Calculated properties

With HISS + one-dimensional multiphonon theory with HSE06 coupling, we obtain for the Va_O–S_O complex in monoclinic Ga2O3 (on O bonded to 3 Ga at 1.91 Å on average and O bonded to 3 Ga at 1.91 Å on average, magnetization 1 μB per cell at charge +1 and 0 μB per cell at charge 0, not the lowest-energy form at charge 0) (remark: one charge is never the lowest (negative U); one vibration describes it poorly; the host also self-traps holes; such values missed their lab check badly, and real capture can be far faster) a direct multiphonon hole capture cross-section at 300 K, charge state 0 of 6.3e-22 cm².

Calculations on an O atom (neighbours Ga at 1.79 Å (which has 4 O), Ga at 1.96 Å (5 O), Zn at 1.97 Å (4 O)) in amorphous ternary oxide containing gallium and zinc in a mole ratio of 5 to 1 (defect-free quenched configuration #8, spectral broadening 1 eV, measured ZnO peak used as the energy calibration standard) with r2SCAN with a full core hole (remark: not checked against measurements; a learned potential made the glass) yield an absolute height of the 1st of 2 peaks in the oxygen K-edge absorption spectrum of 1.14 Mb and an oxygen K-edge photoabsorption cross section at peak 2 of 2 of 0.76 Mb.

With DFT-r2SCAN, we obtain for an O atom (bonded to 3 In; 3.27 Å from the defect) at an O vacancy holding two H (charge +2; as one H on metal and a hydroxyl; the missing O was bonded to 3 In; nearest metals In at 1.9 Å, In at 2.2 Å, In at 2.7 Å, In at 3.1 Å and In at 3.3 Å) in amorphous ternary oxide containing indium and zinc in a mole ratio of 5 to 1 (remark: such values missed their lab check; a learned potential made the glass) a NQCC C_Q for ¹⁷O of 5.68 MHz and an EFG asymmetry parameter η of 0.10.

With LAK on r2SCAN geometries, we obtain for a Ga atom (bonded to 4 O; 3.63 Å from the defect) at an O vacancy (charge +2; the missing O was bonded to 2 Ga and 2 Zn; nearest metals Ga at 2.1 Å, Ga at 2.3 Å, Zn at 2.4 Å, Zn at 2.7 Å and Ga at 3.6 Å) in amorphous ternary oxide containing gallium and zinc in a mole ratio of 2 to 1 (remark: such values missed their lab check; a learned potential made the glass) a ⁷¹Ga C_Q of 21.3 MHz.

With DLPNO-CCSD(T)/CBS//B3LYP-D4 plus ωB97M-V/SMD solvation, we obtain for the NH2OH + Si(OH)3(GeH3) reaction yielding Si(OH)3(ONH2) + GeH4 in water (non-ionized species at 1 mol·L⁻¹ in pure water, solvent not modeled explicitly) (remark: checked against only a few measurements) a free energy of reaction ΔG_r (T = 25 °C) of -95.8 kJ/mol.

With r2SCAN+rVV10, we obtain for the etch step (*GeH)(*Si)2SiH + Cl2(g) → (*Si)2SiHCl + *GeHCl (Cl2 breaking the Si-Ge dimer bond) on Si0.5Ge0.5(100)-(2×1), with one H on each dimer atom (at the Si that starts bonded to H at 1.49, Si at 2.35, Si at 2.36 and Ge at 2.46 Å, whose 2.46 Å bond breaks, 1.22 nm² cell) (remark: one random arrangement of the alloy; so low a frequency is only rough) a lower limit of the transition-state imaginary vibrational frequency of 134 cm-1.

With HSE06 on r2SCAN geometries, we obtain for an O atom (bonded to 1 In and 2 Ga; 3.62 Å from the defect) at interstitial H (charge +1; as a hydroxyl; nearest metals Ga at 2.4 Å, Ga at 2.6 Å, In at 2.6 Å, Zn at 2.8 Å and In at 3.3 Å) in non-crystalline In–Ga–Zn oxide with [In]:[Ga]:[Zn] = 1:4:1 (remark: such values missed their lab check; a learned potential made the glass; includes a lasting rearrangement of the glass) a NQCC C_Q for ¹⁷O of 5.52 MHz.

With DFT-PBEsol, we obtain for the Zr-doped Σ27(115)[1-10] STGB in fcc Cu (A = 1.00 nm² per solute) (remark: only its sign in r2SCAN was checked against measurements) a ΔW_sep per solute atom (Rice-Wang), solute at the most stable site of either fracture surface, negative for embrittlement of 0.33 eV.

Calculations on a single cobalt adatom on gold (111) subjected to 1.5% in-plane biaxial compression with transition-state theory on r2SCAN+rVV10 (remark: not checked against measurements) yield a site-to-site jump frequency per path along the easiest direction at 25 °C of 7.5e+10 s⁻¹.

With DFT-PBEsol, we obtain for Ti at the coincidence interface of Ir(111) with TiN(001) (one solute atom per 1.02 nm², matched at 16:11 surface cells, rotated by 4.3°, TiN strained by 3.6% and 0.3%) (remark: the same calculation in r2SCAN missed its lab check; an idealized interface, with no sites tried inside the TiN) a Rice-Wang strengthening energy per solute atom (positive = strengthening, negative = embrittling), solute remaining on the Ir surface of -0.07 eV.

With optB88-vdW//rev-vdW-DF2, we obtain for the surface dissociation step SiI4* + * → SiI3* + I* on Co/Si-terminated CoSi2(110) (remark: the same calculation in rev-vdW-DF2 missed its lab check) an E_TS − E_IS, with the adsorbed reactant as initial state of 0.05 eV and a saddle-point energy with respect to the gaseous reactant of -1.26 eV.

With r2SCAN+rVV10, we obtain for one H2O molecule in La2Si2O7 in the amorphous state (at one cell's bottleneck, in a ring of 2 La, 3 Si and 5 O atoms, centred 1.6 Å from the nearest atom of the undisturbed glass, closest contact H to O 1.39 Å) (remark: not checked against measurements; a learned potential made the glass; bonds of the glass change; for the intact gas, which may also react with the glass; a lower path may be missing) an E_TS − E_gas for permeation (TS: highest point of the easiest path through the glass, gas: free-gas reference state) of 1.00 eV, an E_TS − E_min for diffusion (TS: highest point of the easiest path through the glass, min: lowest-energy site) of 2.07 eV and a zero-point energy correction to the permeation barrier of 0.08 eV.

With optB88-vdW//rev-vdW-DF2, we obtain for Ir(acac)3(ads) → Ir(CH3C(O)CC(CH3)O)(acac)2(ads) + H(ads) on CO-precovered Ir(111) (3.7 CO/nm²) (1.61 nm² cell, acac: acetylacetonate) (remark: the same calculation in rev-vdW-DF2 missed its lab check on clean surfaces' barriers; any barrier to entering the layer is left out) a saddle-point energy with respect to the gaseous reactant of -1.04 eV.

Calculations on the dissociation of adsorbed Al(CH3)Cl2 into adsorbed Al(CH3)Cl and Cl on Al/Co-terminated CoAl(110) with 13.2 preadsorbed Al atoms per nm² (surface cell area 0.91 nm²) with optB88-vdW//rev-vdW-DF2 (remark: the same calculation in rev-vdW-DF2 missed its lab check on clean surfaces' barriers; the saddle has no imaginary mode on a rigid slab; a reactant or product has no intact minimum; further bonds break past the saddle) yield a saddle-point energy with respect to the gaseous reactant of -1.80 eV.

Calculations on the reaction Mg* + 2 F* + 2 Zn(C2H5)2(g) → Mg vacancy + Mg(C2H5)2(g) + 2 ZnF(C2H5)(g) at a top Mg atom (originally bonded to 5 F) on MgF2(110) (1.58 nm² surface cell) with r2SCAN+rVV10 (remark: this method missed its lab check on which materials etch) yield an overall reaction energy per atom removed of 8.20 eV.

Calculations on an In atom (with a share of the trapped electrons; neighbours O at 2.10, 2.10, 2.29, 2.42 and 2.51 Å; nearest metal In at 2.88 Å; 3.04 Å from the defect) at interstitial H (charge -1; as a hydroxyl; nearest metals Ga at 2.5 Å, In at 2.6 Å, In at 2.7 Å, In at 3.0 Å and In at 3.2 Å) in non-crystalline In–Ga–Zn oxide with [In]:[Ga]:[Zn] = 2:3:1 with DFT-r2SCAN (remark: not checked against measurements; a learned potential made the glass; it may ionize in a larger cell; metals trap two of the electrons, and in HSE06 such forms are almost never as stable as charge +1; without the cell's charged background, about 0.2 eV higher per unit of positive charge; with the core hole its sign may differ) yield a ΔE_B(In 1s, initial state) with respect to the pristine-film In average of 0.12 eV and an initial-state indium 1s core-electron binding energy minus that of the same atom without the defect of 0.23 eV.